Formula, Theory, Remark, "Standard deviation over sites of the Fermi level, counted upwards from the conduction band minimum, at which the ion takes two electrons and parts into a neutral O vacancy and a distant ion (charge +1) [eV]"
fluorine incorporated in place of oxygen in an amorphous In-Zn-O network (In-to-Zn ratio of 2 to 1), HSE06 (relaxed in HSE06), "a learned potential made the glass; not checked against measurements; the sites that gave a value needn't be typical; some of the neutral vacancies are shallow in r2SCAN, and may ionise in a larger cell", 0.27